Simulation summary

According to r²SCAN+U, FeNiMg₃₀O₃₂ (space group P4/mmm) has a n(Ni 3d) per atom summed over filled states of 8.2, a normalized first moment of the occupied Ni 3d projected density of states about the VBM of -3.98 eV, a n(Fe 3d) per atom summed over filled states of 6.2, a normalized first moment of the occupied Fe 3d projected density of states about the VBM of -3.37 eV, a n(O 2p) per atom summed over filled states of 5.5 and a normalized first moment of the occupied O 2p projected density of states about the VBM of -3.84 eV.
According to r²SCAN+rVV10 shifted to the HSE06 gap, PaCsPo₃ (space group Pm3̄m) has a static index of refraction (electronic only) of 4.07, an ion-clamped dielectric constant of 16.6, a real refractive index (589 nm) of 3.03, an absorption threshold for vertical transitions at α = 1 μm⁻¹ of 0.67 eV, a calculated offset of the absorption onset above the band gap of 0.05 eV and an absorption threshold for vertical transitions at α = 10 μm⁻¹ of 0.69 eV.
According to r2SCAN, SrY2S3 (space group Immm) has an imaginary dielectric function ε_2 (interband only) at 0.5 eV of 5.7, an imaginary dielectric function ε_2 (interband only) at 0.75 eV of 19, an imaginary dielectric function ε_2 (interband only) at 1 eV of 7.4, an imaginary dielectric function ε_2 (interband only) at 1.25 eV of 2.7, an imaginary dielectric function ε_2 (interband only) at 1.5 eV of 1.5 and an imaginary dielectric function ε_2 (interband only) at 2 eV of 0.90.
At the r2SCAN level, Ag₂CuN₄O₁₂ (space group P1̄) shows a net magnetization of 0.05 μB/atom.